Calculated properties

At the transition-state theory on rev-vdW-DF2//r2SCAN+rVV10 (no better than guessing on published processes) level, the initial uptake of tetrakis(tert-butoxo)hafnium with no inhibitor on TiN(111), with a full layer of NH in the places of the next N versus amorphous HfO2 with 6.7 OH per nm² (gas-phase precursor at a pressure of 10 Pa) (remark: this method missed its lab check on sticking probabilities; first steps on ideal surfaces, not a film's selectivity; one patch of a glass that a learned potential made; this approach missed its lab check on selectivity; uptake on NH-covered TiN may be too high) shows a log10 of the adsorption rate ratio NH-covered TiN/HfO2 at 150 °C of -11.5, a log10 of the adsorption rate ratio NH-covered TiN/HfO2 at 250 °C of -11.1 and a log10 of the adsorption rate ratio NH-covered TiN/HfO2 at 350 °C of -10.6.